First-principles data

| Compound | Symmetry | Theory | Average of the 6 shortest interatomic distances from the Re site [Å] |
|---|---|---|---|
| Re3S3SeTe2 | Cm | r²SCAN+D3(BJ) | 2.529 |